{"formula": "film of cubic VN(100) on trigonal Te(10-10)", "xc": "r2SCAN+rVV10", "shortest film–substrate distance [Å]": 2.67, "interface dipole [eV]": -0.80}
{"formula": "film of trigonal Mg4Ta2O9(0001) on monoclinic La2SiO5(010)", "xc": "r2SCAN+rVV10", "ideal work of separation (W_sep) [J m⁻²]": 1.15, "shortest film–substrate distance [Å]": 1.87, "interface dipole [eV]": -0.29}